First-principles data

SnGe2O6 in No. 5
functional: rigid-ion Morse (force field)
Debye temperature derived from elastic moduli: 235.1 K

α-SnO in No. 129
functional: DFT (LDA)
N(E) within ~0.2 eV of EF: 0.065 states/eV per atom